First-principles data

DFT (LDA) run on ZrSnSe4 (space group P2/m) finished: enthalpy of formation = -0.79 eV per atom
DFT-PBEsol run on Mg₃STe₂ (space group Imm2) finished: enthalpy of formation = -1.00 eV per atom
r2SCAN+rVV10 run on BTeF (space group P3m1) (remark: doubtful: it includes the strain energy of another functional's geometry) finished: enthalpy of formation = -1.11 eV per atom
AM05 run on Ni3Ag3Sn2 (space group P-6m2) finished: enthalpy of formation = 0.01 eV per atom